PBEsol gives the (010) surface of Sr2ZnAl3 in Cm (7.0 Å film) a surface energy γ of 0.92 J/m².